r2SCAN+rVV10 run on clean InP(001)-2×4 with mixed dimers, reaction H2S(g) → SH* + H* (dissociative adsorption; SH goes to the In atom and H to the P atom) at the two atoms of one dimer (bare In and bare P), 2.77 nm² cell finished: length of the new S-In bond in the product = 2.44 Å, length of the new H-P bond in the product = 1.42 Å